Simulation summary

Within DD-PBE0 on HSE06 geometries, a nitrogen-on-oxygen substitution paired with an yttrium-on-zirconium substitution in monoclinic ZrO2 (space group P21/c, No. 14) (charge -1, spin 1/2, on the O site with 4 Zr at a mean 2.21 Å, about C1 symmetry, nucleus: O with 3 Zr at 2.05 to 2.17 Å, 2.85 Å from the atom with the most spin) (remark: this charge is never the stable one) is found to have a Fermi contact hyperfine coupling a_iso of ¹⁷O of -6.56 MHz, an anisotropic ¹⁷O hyperfine coupling constant b (A∥ = a + 2b) of -5.02 MHz, an electric quadrupole interaction constant eQV_zz/h of O-17 of -0.60 MHz and a Voronoi spin population of the atom of 0.029 electrons.

the aqueous oxidation of the Ge-Ge bond of GeH2-Ge on an edge of a ten-atom cage cut from germanium and capped with H, as on a (100) face (a cluster model of germanium) by H2O2 (3 further explicit waters, etchant at 1 mol/L, one-step oxidation) was studied in ωB97M-V/C-PCM//B3LYP-D4 (remark: this method missed its lab check; probably too high, as this functional overestimates saddles with a long O-O bond), where its Gibbs free energy of activation from the separated reactants, 2 × Ge–O formed, Ge–Ge and O–O broken, H transferred, T = 25 °C equals 179.8 kJ mol⁻¹.

Within harmonic transition-state theory on rev-vdW-DF2, the reaction Al(EtCp)Cl2* → Al(EtCp)Cl* + Cl* on Al-terminated NiAl(100) (remark: this method missed its lab check on barriers; an adsorbate's ring lies on the surface, and has nearly left its metal) is found to have a log10(kf/s⁻¹) at 200 °C of 8.9, a log10(kf/s⁻¹) at 300 °C of 9.4, a log10(kf/s⁻¹) at 400 °C of 9.8 and a log10 of the backward rate constant in site⁻¹ s⁻¹ at 300 °C and unit coverages of 8.8.

Within HSE06 hybrid DFT, a silicon-on-aluminum substitution paired with a titanium-on-aluminum substitution in Al1 N1 (charge -1, spin 3/2, about C1 symmetry, nucleus: Si with 4 N at 1.68 to 1.79 Å, part of the defect, 3.21 Å from the atom with the most spin) (remark: the isotropic part lacks core polarization) is found to have an isotropic HFCC of ²⁹Si of -30.8 MHz and a ²⁹Si anisotropic hyperfine parameter b (with A∥ = a + 2b) of -0.79 MHz.

The reaction Se-Se + H2O → Se-OH + H-Se of one molecule with one Se-Se bond in As2Se3 in the amorphous state (at one 2.36 Å bond picked as typical, with the attacked Se bonded to 1 Se and 1 As, and the leaving Se to 1 Se and 1 As at an angle of 108° to the bond) was studied in PBE0-D3(BJ) on r2SCAN+rVV10 geometries (remark: barely checked against measurements; a learned potential made the glass; probably about 0.2 eV too low, to judge by coupled cluster on molecules; the highest of 2 saddles), where its reaction barrier measured from the free molecule and the empty glass equals 2.44 eV and its reaction barrier measured from the molecule's most stable state beside the bond equals 2.79 eV.

Within rev-vdW-DF2, an adsorbed Cr monomer on Si(100)-(2×1) with one Cl at each end of every surface dimer (remark: the same calculation in r2SCAN+rVV10 missed its lab check on barriers; the adatom is metastable, as it's lower once it enters or rearranges the surface) is found to have an adatom migration barrier for hopping in the most favorable direction of 0.150 eV.

Within r2SCAN meta-GGA, vacancy-mediated migration of gold in Si1 Ti1 (space group Pnma, No. 62) (on Si's site, paired with a vacancy of Si, axes b < c < a) is found to have a Bader charge on Au in the most stable configuration of -1.76 e, a magnetic moment of the gold atom in the minimum-energy configuration of 0 μ_B, a relaxation volume in the lowest-energy state of 3.3 Å3, a minimum Au-Si distance in the ground state of 2.44 Å and a minimum Au-Ti distance in the ground state of 2.59 Å.

Within PW6B95-D3(BJ)//ωB97X-D3(BJ), the gas-phase protonolysis V(N(CH3)2)4 + HCOOH → V(N(CH3)2)3(HCOO) + HN(CH3)2 (remark: the same calculation in ωB97M-V missed its lab check on transition metals' reaction enthalpies) is found to have a H(products) − H(reactants) at 298 K of -66.4 kJ mol⁻¹.

Within RPBE on rescaled r2SCAN geometries, a free-standing (111) nanofilm (thickness 1.19 nm) of Au (space group Fm-3m, No. 225) (5 atomic layers, with 6.8 Cl atoms/nm² adsorbed in an ordered layer on the top face, 300 K, current along [1-21]) (remark: not checked against measurements; the adsorbed atoms are so close that they probably repel and overlap) is found to have a Sharvin conductance per unit width with EF shifted by -0.2 eV of 10.9 G₀/nm, a Sharvin conductance per unit width with EF shifted by -0.1 eV of 11.2 G₀/nm, a Sharvin conductance per unit width with EF shifted by +0.1 eV of 11.0 G₀/nm and a Sharvin conductance per unit width with EF shifted by +0.2 eV of 10.6 G₀/nm.

Within HSE06 hybrid DFT, an O vacancy with added 2 F near the interface of amorphous ZrO2 on amorphous Al2O3 (0.1 Å into the amorphous Al2O3 from interface 1) (remark: one site in one model; shallow levels aren't counted; a nearby site is lower; a lower state of another sort isn't counted; includes a wider rearrangement of the stack; its depth differs with its charge) is found to have a lowest-formation-energy charge state with the Fermi level at the valence band edge of amorphous ZrO2 of 2 e and a q(EF = E_CBM), a-ZrO2 of 0.00 e.

A C atom (in C6H18N3Ta; bonded to 3 H and N; one of 6 alike) of the adsorbed product of the step O-H* + O-Ta(NMe2)4* → (O)2Ta(NMe2)3* + HNMe2 (earlier: Ta(NMe2)5 binds at O-H and loses NMe2 as HNMe2) on hydroxyl-covered hexagonal La2O3(0001) bearing 10.0 OH groups per square nanometer (coverage 0.83 per nm²) was studied in PBEsol ΔSCF on r2SCAN+rVV10 geometries (remark: its lab check passed, but had no case like this; one of several forms of this termination; the surface is metastable, as it has a lower form; the product may have lower forms; a little less sure, as it converged slowly), where its BE(C 1s) relative to E_vac of the surface prior to adsorption (single-line experimental calibration) equals 289.03 eV.

Within HSE06 on r2SCAN+rVV10 geometries, antipolar orthorhombic HfO2 (space group Pbca) in which gadolinium and silicon substitute for 12.5% and 6.25% of the cations, respectively, and 3.12% of the oxygen sites are left empty to compensate (stress-free, one quasi-random Hf26Gd4Si2O62 cell) (remark: not checked against measurements; 4f levels left out) is found to have a calculated electronic band gap (counting any defect levels) of 5.57 eV.

As on N's site in wurtzite InN (space group P63mc) (neutral, 1e20 defects/cm³, averaged over directions) was studied in HSE06 (partly with r2SCAN force constants) + T-matrix and Boltzmann transport (remark: the same calculation in r2SCAN missed its lab check), where its κL (300 K, defect mass perturbation only) equals 107 W/mK and its lattice thermal conductivity κL at room temperature including only the force-constant perturbation of the defect equals 71.2 W/mK.

Within ωB97M-V//ωB97X-D3(BJ), the gas-phase protolysis Ru(Me-amd)2(CO)2 + (CH3)2NNH2 → Ru(CH3N(CH3)NH)(Me-amd)(CO)2 + HMe-amd (HMe-amd: N,N'-dimethylacetamidine, Me-amd: N,N'-dimethylacetamidinate) (remark: this method missed its lab check on transition metals' reaction enthalpies) is found to have a H(products) − H(reactants) at 298 K of 53.0 kJ mol⁻¹, a Gibbs free energy of reaction at 100 °C and 1 bar of 51.7 kJ mol⁻¹, a Gibbs free energy of reaction at 200 °C and 1 bar of 50.1 kJ mol⁻¹, a Gibbs free energy of reaction at 300 °C and 1 bar of 48.3 kJ mol⁻¹ and a Gibbs free energy of reaction at 400 °C and 1 bar of 46.2 kJ mol⁻¹.

Within r2SCAN meta-GGA, a Zn atom (bonded to 4 O; 3.95 Å from the defect) at interstitial H (charge -1; as H on metal; nearest metals Ga at 1.6 Å, Zn at 2.1 Å, Ga at 2.3 Å, Ga at 2.9 Å and Ga at 3.1 Å) in amorphous Ga-Zn-O with Ga:Zn = 2:1 (remark: not checked against measurements; a learned potential made the glass; usually not the lowest form at this charge; includes a lasting rearrangement of the glass; without the cell's charged background, about 0.2 eV higher per unit of positive charge; with the core hole its sign may differ) is found to have an initial-state ΔBE(Zn 1s) vs. the Zn mean in the defect-free film of 0.26 eV and an initial-state zinc 1s core-electron binding energy minus that of the same atom without the defect of 0.31 eV.

Within LAK on r2SCAN geometries, an In atom (bonded to 5 O; 2.58 Å from the defect) at interstitial H (charge +1; as a hydroxyl; nearest metals In at 2.6 Å, In at 2.8 Å, In at 2.9 Å, In at 2.9 Å and In at 3.1 Å) in amorphous In-Zn-O with In:Zn = 5:1 (remark: such values missed their lab check, which had only other elements; a learned potential made the glass) is found to have a nuclear quadrupole interaction constant C_Q(¹¹⁵In) of 357 MHz.

an O vacancy in the interfacial region of orthorhombic HfO2(100) on amorphous SiO2 (5.8 Å into the orthorhombic HfO2 from interface 1, total charge 0, reaction: among the atoms of the O vacancy + H2, a step that breaks Hf-H and forms Hf-H and Hf-H) was studied in RPBE (remark: one path at one site in one model; the start was held apart, and is no minimum; not checked against measurements), where its energy of reaction (final minus initial state) equals -0.74 eV.

Within ωB97M-V//r2SCAN+rVV10, the etch step (*Ge)3GeCl + H2O(g) → (*Ge)2GeCl(OH) + *GeH (H2O breaking the Ge-Ge back bond) on Ge(111) whose top-layer Ge atoms each carry one H (1.25 nm² cell) (remark: r2SCAN+rVV10 missed its lab check on barriers) is found to have an energy barrier from the adsorbed state of 2.36 eV, a saddle-point energy relative to the separated reactants of 2.15 eV and a reverse activation energy of 1.34 eV.

A chromium-on-germanium substitution in zinc blende GeSi (ordered model, charge -1, 3 unpaired electrons) was studied in HSE06 hybrid DFT (remark: rough, as its electronic state depends on the k-points), where its d(Cr–Si) for the 3 closest Si atoms equals 2.42 Å and its Cr–Si distance (4th nearest Si atom) equals 2.42 Å.

A C atom (bonded to 2 O and C) of intact adsorbed acetic acid on fluorinated monoclinic HfO2(001), with 7.6 bridging F per nm² (coverage 0.95 per nm²) was studied in r2SCAN on r2SCAN+rVV10 geometries (remark: one of several forms of this termination; the surface is metastable, as it has a lower form; less sure, as electrons probably drifted into a level that the hole pulls down), where its Bader charge on core-ionised C, counting the hole's positive charge equals 0.46 e and its ΔN_Bader of the adsorbate (core-hole state minus ground state, overestimates charge transfer) equals 0.21.

H_i point defect near the interface of a-HfO2 on a-In2O3 (4.9 Å into the amorphous In2O3 from interface 1, bonded to 1 O at charge +1, bonded to 1 In at charge -1) was studied in r2SCAN meta-GGA (remark: one site in one model; shallow levels aren't counted), where its stable charge state across the a-In2O3 band gap equals 1 e.

An O atom (bonded to 1 In and 2 Ga; 2.95 Å from the defect) at an O vacancy holding one H (charge -1; as H on metal; the missing O was bonded to 3 Ga; nearest metals Ga at 1.8 Å, Ga at 1.8 Å, Ga at 2.0 Å, Ga at 3.3 Å and Ga at 3.6 Å) in amorphous In-Ga oxide (In:Ga = 1:5) was studied in r2SCAN meta-GGA (remark: such values missed their lab check; a learned potential made the glass; metals trap two of the electrons, and in HSE06 such forms are almost never as stable as charge +1), where its C_Q (e²qQ/h) of ¹⁷O equals 5.97 MHz and its electric field gradient asymmetry parameter equals 0.48.

Within r2SCAN+rVV10 on r2SCAN geometries, Ca_i in amorphous Zr2Al2O7 (charge +2, mean over cells) (remark: not checked against measurements; a learned potential made the glass; a lower path may be missing) is found to have a migration barrier over 10 Å from the lowest-energy site of 4.29 eV.

Within RPBE ΔSCF on r2SCAN+rVV10 geometries, an N atom (bonded to 2 C and Ta; N-C 1.43 to 1.45 Å, N-Ta 2.04 Å; one of 4 alike) of intact adsorbed Ta(NMe2)5 on clean C54 TiSi2(001) surface (coverage 0.64 per nm²) (remark: its lab check passed, but had no case like this; the thin slab distorts; the surface is metastable, as it has a lower form; at best metastable, as a reacted form is lower; the hole is probably overscreened in this small cell) is found to have a N 1s BE (vs. EF, one-point calibration to experiment) of 398.52 eV.

O trapped at a vacancy of Co in CoSi2 (space group Fm-3m) (O next to 2 Si, including the vacancy's formation, O taken from H2O with release of H2, removed Co referred to the pure element) was studied in RPBE on rescaled r2SCAN geometries (remark: not checked against measurements), where its energy of solution ΔE_sol (ZPE not included) equals 2.71 eV and its energy of solution corrected for zero-point vibrations using r2SCAN frequencies equals 2.49 eV.

A mercury-on-titanium substitution in rutile (TiO2) (net spin 1 μB at charge -1 and 0 μB at charge -2) was studied in DD-r2SCAN (remark: one charge is never the lowest (negative U); depends on the cell's size; such values missed their lab check), where its relaxation energy in charge state -1, from the equilibrium geometry of charge state -2 equals 0.82 eV, its Huang-Rhys parameter for charge state -1, from the relaxed geometry of charge state -2 equals 21, its energy of the effective phonon mode at charge -1, 1D configuration coordinate for the -1/-2 transition equals 30 meV, its relaxation energy in charge state -2, from the equilibrium geometry of charge state -1 equals 0.90 eV, its Huang-Rhys parameter for charge state -2, from the relaxed geometry of charge state -1 equals 24 and its energy of the effective phonon mode at charge -2, 1D configuration coordinate for the -1/-2 transition equals 30 meV.

Within transition-state theory on r2SCAN+rVV10, one adsorbed Au atom on a (111)-oriented Ir substrate compressed by 1.5% along both in-plane directions (remark: not checked against measurements; only a scale, as the barrier is under 3 kT) is found to have a hop frequency per pathway in the easiest direction at 400 °C of 7.7e+10 s⁻¹.

Within rev-vdW-DF2//r2SCAN+rVV10, the reaction Al* + 3 F* + 2 CF3COOH(g) → Al vacancy + AlF(CF3COO)2(g) + 2 HF(g) at a top Al atom (originally bonded to 3 O and 3 F) on fluorinated α-Al2O3(0001) with 15.3×10¹⁴ F/cm² (1.37 nm² cell) (remark: r2SCAN+rVV10 missed its lab check on which materials etch) is found to have an overall reaction energy, normalised to the number of atoms removed of 4.05 eV.

Within binary-encounter-Bethe (BEB) theory on Hartree-Fock orbitals with an ωB97M-V threshold, gaseous P(SiH3) (name: (silyl)phosphorus) (remark: this method missed its lab check) is found to have a maximum total electron-impact ionization cross section of 8.57 Å².

N2H4* → NH2NH* + H* on Ru(0001) with 1.3 1,5-cyclooctadiene molecules per nm² preadsorbed (1.59 nm² cell, cod: 1,5-cyclooctadiene) was studied in rev-vdW-DF2 (remark: this method missed its lab check on clean surfaces' barriers), where its activation energy from the adsorbed reactant equals 0.80 eV and its reverse Ea relative to isolated adsorbed products equals 1.60 eV.

Within RPBE on rescaled r2SCAN geometries, I trapped at a vacancy in Pd (space group Fm-3m) (I next to 12 Pd, including the vacancy's formation, I taken from HI with release of H2) (remark: not checked against measurements; run without spin, though r2SCAN would give the crystal moments) is found to have an energy of solution ΔE_sol (ZPE not included) of 0.86 eV and an energy of solution corrected for zero-point vibrations using r2SCAN frequencies of 0.87 eV.

Within HSE06+D3(BJ), an O dangling bond (backed by one Al) near the interface of amorphous Al2O3 on monolayer WSe2 (1.1 Å into the amorphous Al2O3 from interface 2, total charge 0, reaction: O-H → bare O + H on a nearby anion) (remark: one path at one site in one model; not checked against measurements) is found to have an energy of the initial state relative to the neutral passivated site alone of 0.16 eV, an energy of the transition state relative to the neutral passivated site alone of 1.17 eV and an energy of the final state relative to the neutral passivated site alone of 1.02 eV.